{"compound": "solid Co(C7H10N2)2(C8H5F3NO)2 (C7H10N2 has SMILES CN(C)c1ccncc1, C8H5F3NO has SMILES [O-]C(=Cc1ccccn1)C(F)(F)F)", "system": "molecular crystal, space group P-1, Z = 1 in the primitive cell", "method": "r2SCAN-D4//rev-vdW-DF2", "remark": "the same calculation in rev-vdW-DF2 missed its lab check on differences between like compounds; a free molecule has an imaginary mode", "sublimation enthalpy at 298 K [kJ/mol]": 213.2}
{"compound": "sublimation 1/2 Al2(NMe2)4(Me)2(s) → AlC5H15N2(g)", "system": "disordered molecular solid treated as ordered, P21/c symmetry, primitive cell of 4 formula units, packing assumed from the corresponding gallium compound", "method": "r2SCAN+rVV10//rev-vdW-DF2", "remark": "the same calculation in rev-vdW-DF2 missed its lab check on differences between like compounds", "sublimation enthalpy at 298 K [kJ/mol]": 162.5}
{"compound": "solid Ba(C5Me5)2(C4H13N3) (C4H13N3 has SMILES NCCNCCN)", "system": "molecular crystal, C2/c, Z = 4 (primitive cell), ordered model of the disordered structure", "method": "rev-vdW-DF2", "remark": "this method missed its lab check on differences between like compounds; this functional's sublimation energies depend on the pseudopotentials", "sublimation enthalpy at 298 K [kJ/mol]": 169.3}